Simulation summary

At the r2SCAN+SOC level, the (10-10) surface plane of Mg3Ir2PtIn3 intermetallic in P-62m (19.7-Å-thick slab) (remark: doubtful: it includes the strain energy of another functional's geometry) shows a surface energy per unit area of 1.21 J m⁻².

According to DFT-PBEsol, silver on the platinum site in platinum monosulfide in P42/mmc (1-in-16 replacement) has an energy of substitution of 1.18 eV.

At the DFT (r2SCAN) level, a neutral Sn-on-Ir antisite (site 2 of 3) in Ca2Ir4Ga3Sn in P-4m2 (30-atom cell) shows a DOS within ~0.4 eV of EF of 0.409 states/eV per atom.

At the DFT (r2SCAN) level, sodium on the strontium site in strontium palladium bismuth oxide (SrPdBi2O6) in R3 (1-in-4 replacement) shows a lattice parameter a of 5.850 angstrom, a length of lattice vector c of 14.98 angstrom, a mean distance between the dopant and its 6 nearest neighbours of 2.406 angstrom and a relative variation of the volume per atom of -1.119 %.

At the BEEF-vdW level, Mn8Co10NiPd in I4/mmm shows a net magnetization of 1.76 μB/atom.

According to hybrid DFT (HSE06), the (11-20) surface plane of rubidium niobium chloride (RbNbCl6) in R-3 (4.7-Å-thick slab) has a mean nearest-neighbor separation of 2.491 angstrom, a vertical distance between the film's topmost and bottommost nuclei of 3.371 angstrom and a minimum interatomic distance of 2.347 angstrom.

At the hybrid DFT (HSE06) level, manganese on the molybdenum site in CMoNNb in P-6m2 (1-in-8 replacement) shows an energy of substitution of 2.47 eV.

According to DFT (r2SCAN), Cr substituting for Ca in CaCu2O3 in Pmmn (1 in 8) has a lattice parameter a of 4.114 angstrom, a cell length b of 9.815 angstrom, a length of lattice vector c of 3.509 angstrom, a mean distance between the dopant and its 6 nearest neighbours of 2.027 angstrom and a relative variation of the volume per atom of -2.886 %.

According to PBEsol+SOC, the (100) surface plane of plutonium palladium silicide (PuPd2Si2) in I4/mmm (6.1-Å-thick slab) (remark: not the ground state) has a DOS within ~0.2 eV of EF of 1.674 states/eV per atom, a largest local spin magnetic moment μ_spin of 4.967 μ_B and a largest single-atom μ_orb (magnitude) of 2.780 μ_B.

At the hybrid DFT (HSE06) level, the (100) surface plane of Au2Cu2SnBi intermetallic in I4mm (4.2-Å-thick slab) (remark: doubtful: it includes the strain energy of another functional's geometry) shows a surface energy per unit area of 0.65 J m⁻².

According to DFT-PBEsol, a (100) film of VCo4Ga3 (about 8 Å thick ({110} on the underlying cubic axes), with Cu for the outermost Co) has a vacuum work function of 4.67 eV.

According to r2SCAN-L, gallium on the arsenic site (4-fold site) in lanthanum cobalt nickel arsenide (LaCoNiAs2) in Cmme (1-in-12 replacement) (remark: doubtful: it includes the strain energy of another functional's geometry) has an energy of substitution of 0.70 eV.

According to DFT (r2SCAN), a neutral vacancy on the lead sublattice (site 1 of 2) in strontium lead sulfide (SrPb3S4) in Cmmm (32-atom supercell, referenced to the pure elements) has a defect formation energy of 3.22 eV.

At the DFT (LDA) level, Nb substituting for Ta (site 1 of 2) in Ta2MoSi2C5 in P3m1 (25% Nb) shows a DOS within ~0.4 eV of EF of 0.446 states/eV per atom.

According to PET-OMat-S (machine-learned potential), zirconium titanium germanide (ZrTiGe) in I4/mmm has a second-order elastic constant C44 of 81.34 GPa and a Hill-averaged Poisson ratio of 0.290.

According to rVV10, a sheet of W2SeTe3 in Pm (4 layers) (remark: doubtful) has a vacuum work function of 4.48 eV.

At the DFT-PBEsol level, germanium on the silicon site (6-fold site) in C2MoSiTi2 in P3m1 (1-in-8 replacement) (remark: doubtful: the cells may differ in a second way, such as a distortion that only some of them made, so their differences needn't come from the stated change) shows an energy of substitution of 0.12 eV.

At the DFT-PBEsol level, copper on the platinum site in B20 AlPt in P213 (1-in-16 replacement) shows a DOS within ~0.4 eV of EF of 0.128 states/eV per atom.

At the DFT (r2SCAN) level, the (110) surface plane of chromium nickel nitride (CrNiN2) in I-42d (6.1-Å-thick slab) (remark: doubtful) shows a net magnetization of 0.01 μB/atom.

At the DFT-PBEsol level, the (100) surface plane of indium gallium aluminum phosphide (InGa3Al2P6) in C2 (5.9-Å-thick slab) shows an electron affinity (EA) of 5.06 eV.

According to DFT-PBEsol, gold on the palladium site in palladium boride (Pd2B) in Pnnm (1-in-16 replacement) has a DOS within ~0.4 eV of EF of 0.260 states/eV per atom.

According to HSE12s, In4P4SZn(11-20) in R3m (8.2-Å-thick slab) has a theoretical Eg^dir of 1.991 eV.

At the DFT (r2SCAN) level, neutral oxygen in an interstitial position in ScPd14Ag intermetallic in P4/mmm (32 atoms/cell) shows a DOS within ~0.4 eV of EF of 1.082 states/eV per atom.

According to hybrid DFT (HSE06), carbon on the nitrogen site in zirconium gallium nitride (Zr3GaN) in Cmcm (1-in-6 replacement) has an energy of substitution of 1.79 eV.

According to DFT (r2SCAN), lanthanum iron silicide (LaFe2Si) in R-3m has a ΔHf of -0.24 eV/atom.

At the DFT (r2SCAN) level, W substituting for Nb in V3TaNb2C6 in P-1 (1 in 4) shows an energy of substitution of 1.49 eV.

According to rev-vdW-DF2, the (110) surface plane of Nb5W3 intermetallic in P4/mmm (6.8-Å-thick slab) (remark: doubtful: it includes the strain energy of another functional's geometry) has a surface energy per unit area of 2.86 J m⁻².

At the hybrid DFT (HSE06) level, TaRu2In intermetallic in Fm-3m (remark: doubtful) shows a theoretical Eg^dir of 0.496 eV.

At the hybrid DFT (HSE06) level, the (001) surface plane of Ca3InGa intermetallic in Cmcm (5.3-Å-thick slab) shows a theoretical bandgap of 0.00 eV.

According to DFT (r2SCAN), tantalum on the tungsten site (site 1 of 2) in tungsten oxide (W3O8) in P2/c (16.7% Ta doping) has a lattice parameter a of 4.989 angstrom, a cell length b of 5.788 angstrom, a length of lattice vector c of 10.46 angstrom, a mean distance between the dopant and its 6 nearest neighbours of 2.000 angstrom and a relative variation of the volume per atom of 0.479 %.

At the HISS level, the (10-11) surface plane of sodium thorium arsenide (Na2ThAs2) in P-3m1 (10.3-Å-thick slab) shows a valence band maximum below the vacuum level of 4.92 eV.

At the vdW-DF2 level, O3SZn4(100) in I-42m (11.9-Å-thick slab) (remark: doubtful: it includes the strain energy of another functional's geometry) shows a surface energy per unit area of 1.52 J m⁻².